DFT results

When FeNi7 (space group Fm-3m) is calculated with HSE, the lowest optical phonon at the zone centre (negative if imaginary) is 148.7 cm⁻¹.
When Hf2ZrSSe5 (space group Cm) (-1% (001) biaxial strain) is calculated with r2SCAN+D3(BJ), the energy relative to the unstrained cell is 2.332 meV/atom and the mean in-plane stress, positive in tension is -1.527 GPa.